Formula	Symmetry	Case	Method	Remark	Result
ordered NiGe0.5Si0.5	P2_1/m	-	revTPSS	doubtful: it includes the strain energy of another functional's geometry	enthalpy of formation -0.47 eV/atom
Fe2CoNi2	I4mm	-	WC	doubtful: it includes the strain energy of another functional's geometry	enthalpy of formation 0.01 eV/atom
Mn2CoNi	Pmmm	(100) biaxial strain, ε = +2.25%	r2SCAN	-	near-Fermi-level density of states (DOS, window half-width ≈ 0.4 eV) 0.794 states/eV per atom; near-EF spin polarization -46.22 %; largest local spin magnetic moment μ_spin 3.548 μ_B
Bi2SbTe3	P-3m1	-1.6% biaxial strain in the (0001) plane	PBEsol	-	near-Fermi-level density of states (DOS, window half-width ≈ 0.2 eV) 0.601 states/eV per atom; total energy per atom referenced to zero strain 2.817 meV atom⁻¹; average in-plane normal stress (+ tensile, − compressive) -0.799 GPa
ordered Sn0.125Si0.375Ge0.5	P3m1	(11-20) biaxial strain, ε = -0.5%	PBEsol	-	strain along the (11-20) plane normal 0.286 %
TaNbSe5	Amm2	-	PBEsol	-	enthalpy of formation -0.38 eV/atom
Mn2Sb2Fe2O9	P2_1/c	-	PBE+U	-	atomic volume 14.2 A^3/atom
InGaAlSb3	P3m1	+1.5% uniaxial strain along [1-100]	PBE	-	total energy per atom referenced to zero strain 1.344 meV atom⁻¹; longitudinal stress in uniaxial tension (+) or compression (−) 0.937 GPa
NaGaSeTe	R3m	-	r2SCAN+D3(BJ)	doubtful: the gap is so narrow that the bands may be crossed or inverted	computed min. direct gap 0.222 eV
Al2NP	P3m1	-2.4% biaxial strain in the (0001) plane	PET-OMat-S (machine-learned potential)	without LO-TO splitting	highest-frequency Γ mode without LO–TO splitting 635 1/cm
AgP2BiSe6	-	2D sheet	PBE	-	lattice parameter a 6.748 Å; average nearest-neighbor distance 2.348 Å; thickness t measured between outermost atomic centres 3.586 Å
ZrMo3N4	P2/m	-	BLYP	-	enthalpy of formation -0.79 eV/atom